- CH3CH2I adsorbate on Rh(111) with an existing adlayer of 1.9 C5H4Me per nm², lateral cell area: 1.57 nm²: r2SCAN+rVV10//rev-vdW-DF2 (remark: the same calculation in rev-vdW-DF2 missed its lab check on clean surfaces; the slab's lower magnetic state isn't used) binding energy to the surface (negative if bound) -1.35 eV
- O2 adsorbed on α-quartz SiO2(0001) with 9.7 F per nm², coverage 0.70 per nm², intact: ωB97M-V//r2SCAN+rVV10 (remark: not checked against measurements) ΔE_ads (negative means binding) -0.11 eV
- adsorbed H2O on Ir(111) with preadsorbed CO at 7.8 per nm², lateral cell area: 1.03 nm²: r2SCAN+rVV10//rev-vdW-DF2 (remark: the same calculation in rev-vdW-DF2 missed its lab check on clean surfaces) binding energy to the surface (negative if bound) -0.52 eV
- EtSH adsorbed on hydroxylated α-Al2O3(0001), with 5.1 terminal OH and 5.1 bridging OH per nm², 0.73 intact molecules per nm²: RPBE-D3//r2SCAN+rVV10 (remark: not checked against measurements) ΔE_ads (negative means binding) -0.61 eV